At the LAK + Boltzmann transport with a constant relaxation time level, SnGa₅Ba₅ in #187 (r2SCAN lattice parameters and atomic positions) (remark: the same calculation in r2SCAN missed its lab check on Hall coefficients for a constant mean free path; may not be converged) shows a normal Hall coefficient at 295 K (low field along a, negative for n-type conduction) of 8.16 ×10⁻¹⁰ m³/C, a low-field ordinary Hall coefficient RH at 295 K for B ∥ c of -10.1 ×10⁻¹⁰ m³/C and a directionally averaged low-field Hall coefficient R0 at T = 295 K of 2.07 ×10⁻¹⁰ m³/C.

At the HSE06 + Boltzmann transport with a constant mean free path level, Ir₄Ca₃Ge₄ in #217 (r2SCAN lattice parameters and atomic positions) (remark: the same calculation in r2SCAN missed its lab check) shows an ordinary RH (295 K, B → 0) of -2.44 ×10⁻¹⁰ m³/C.